Calculated properties

vdW-DF-C09 predicts that the (110) surface of W4Mo5 [I4/mmm] (13.3 Å film) has a work function of 4.42 eV.
DFT-r2SCAN gives ZrTa4C3 [P6_3/mmc] an a-axis length of 3.137 angstrom and a c-axis lattice parameter of 25.72 angstrom.
DFT-HSE06 gives Nb2CrFe3 [R-3m] a density of electronic states g(E) within roughly 0.4 eV on either side of the Fermi level of 0.876 states/eV per atom.
PBEsol+U predicts that Mg2IrCuO6 [R3] has a density of electronic states g(E) within roughly 0.4 eV on either side of the Fermi level of 0.582 states/eV per atom.
GAM predicts that the (100) surface of LaRhGeO [P4/nmm] (8.2 Å film) has an ionization potential of 3.48 eV.
r²SCAN+D3(BJ) predicts that Sr substituting for Mg in MgVI4 [R-3m] (1 in 4) has a ΔE_sub of -1.58 eV.
DFT-PBEsol gives Mo2Co3RhCu2 [C222] (remark: doubtful: it relaxed to a cell whose proportions differ from the given one's by over 8%) a cell volume per atom of 12.0 Å^3/atom.
PET-OMat-S (machine-learned potential) predicts that Mn5FeNi4 [P4/m] has a cell volume per atom of 12.2 Å^3/atom.
DFT-HSE06 predicts that the (100) surface plane of La3GeN [P4/mbm] (thickness t = 10.5 Å) (remark: doubtful: it includes the strain energy of another functional's geometry) has a specific surface energy of 0.70 J/m^2.
TASK gives the (010) surface plane of K2HgCl4 [C2/m] (thickness t = 10.4 Å) an ionization potential of 7.45 eV.
r²SCAN+SOC gives molybdenum substituting for niobium (Mo_Nb) (next to 4 Ge, 4 Nb, 4 Ni and 1 Si) in Nb2Ni2GeSi [P4mm] (1 out of 8) a density of electronic states g(E) within roughly 0.4 eV on either side of the Fermi level of 0.654 states/eV per atom.
rSCAN gives lithium substituting for gold (Li_Au) (site 2 of 3) in Pd2Au5Zn [Pbam] (10% Li substitution) a density of electronic states g(E) within roughly 0.4 eV on either side of the Fermi level of 0.243 states/eV per atom.